Calculated properties

Co (Fm-3m), (100) surface, unreconstructed | GGA-PBEsol (remark: not checked against measurements) | work function 4.79 eV [experiment: Co (fcc, Fm-3m): work function = 5 eV]